With r2SCAN+rVV10, we obtain for the (1̄11) surface plane of (XeF₂)(N₂O₄) (space group P1̄) (remark: may be polar) an E_surf of 0.31 J/m2. Calculations on the FeCo₄Ga (011̄1) surface (space group P3m1) with DFT-r2SCAN yield an E_surf of 2.34 J/m2. With DFT-r2SCAN, we obtain for the ordered Hf₀.₅Ti₀.₅B₂ (101̄3) surface (space group P6/mmm) an E_surf of 3.49 J/m2. Calculations on the SnS₂O₆F₂ (110) surface (space group P2₁/c) with r2SCAN+rVV10 yield an E_surf of 0.26 J/m2. With r2SCAN+rVV10, we obtain for the (011) surface of γ-S3O9 (space group Pna21) an E_surf of 0.13 J/m2. With r2SCAN+rVV10, we obtain for the niobium tetraiodide (001) surface (space group Cmc2₁) an E_surf of 0.14 J/m2. With DFT-r2SCAN, we obtain for the (111) surface of Fe5Ge2 (space group C2/m) an E_surf of 1.50 J/m2. Calculations on the silver ditungstate (011) surface (space group P1̄) with DFT-r2SCAN yield an E_surf of 0.46 J/m2. With DFT-r2SCAN, we obtain for the InTi₄N₃ (101̄0) surface (space group P6₃/mmc) an E_surf of 1.84 J/m2. With DFT-r2SCAN, we obtain for the PtAg₇ (211) surface (space group Fm3̄m) an E_surf of 1.16 J/m2. Calculations on the Cu₂HfGa (112̄3) surface (space group P6₃/mmc) with DFT-r2SCAN yield an E_surf of 2.01 J/m2. Calculations on the Gd₂Ni₂In (041) surface (space group Cmmm) with DFT-r2SCAN yield an E_surf of 1.16 J/m2. With r2SCAN+rVV10, we obtain for the (310) surface of Y5Sb4S (space group I4/m) an E_surf of 0.71 J/m2. Calculations on the (10-10) surface of ScHfSn (space group P63/mmc) with DFT-r2SCAN yield an E_surf of 1.32 J/m2. Calculations on the AgCuCdSiS₄ (103) surface (space group I4̄) with DFT-r2SCAN yield an E_surf of 0.49 J/m2. With DFT-r2SCAN, we obtain for the (010) surface of Gd2Si2O7 (space group P-1) an E_surf of 0.93 J/m2. With DFT-r2SCAN, we obtain for the (11-20) surface of Ba3CaSi8 (space group R32) an E_surf of 0.75 J/m2. Calculations on the (001) surface of Nb5Si3 (space group I4/mcm) with DFT-r2SCAN yield an E_surf of 2.23 J/m2. Calculations on the TiNb₃S₆ (0001) surface (space group P6₃22) with DFT-r2SCAN yield an E_surf of 0.98 J/m2. With r2SCAN+rVV10, we obtain for the ZnSnBi₂ (001) surface (space group I4̄2d) an E_surf of 0.59 J/m2. Calculations on the VCo₂Ni (0001) surface (space group R3̄m) with DFT-r2SCAN yield an E_surf of 2.37 J/m2. Calculations on the (001) surface of SrWN3 (space group P1) with r2SCAN+rVV10 (remark: may be polar) yield an E_surf of 1.36 J/m2. Calculations on the (001) surface of YVFe11 (space group Imm2) with DFT-r2SCAN yield an E_surf of 2.24 J/m2. With DFT-r2SCAN, we obtain for the Lu₃HfAs₄ (010) surface (space group Cmmm) an E_surf of 0.80 J/m2. With DFT-r2SCAN, we obtain for the Mn₂Co₃Al (101̄3) surface (space group P3̄m1) an E_surf of 2.51 J/m2. Calculations on the YMoO₃ (001) surface (space group Pnma) with DFT-r2SCAN yield an E_surf of 1.65 J/m2. With DFT-r2SCAN, we obtain for the Ca₃In₂O₆ (011) surface (space group Pmc2₁) an E_surf of 1.50 J/m2. Calculations on the SrCu₂Si₂ (112) surface (space group I4/mmm) with DFT-PBEsol yield an E_surf of 1.15 J/m2. Calculations on the scandium chromite (001) surface (space group Pnma) with r2SCAN+U yield an E_surf of 1.94 J/m2. With DFT-r2SCAN, we obtain for the YRh₄Ge₂ (103) surface (space group Pnma) an E_surf of 1.77 J/m2. Calculations on the MnSc₂O₄ (311) surface (space group Fd3̄m) with DFT-r2SCAN yield an E_surf of 1.50 J/m2. With DFT-r2SCAN, we obtain for the (001) surface of TbFe2Ge2 (space group I4/mmm) an E_surf of 1.64 J/m2.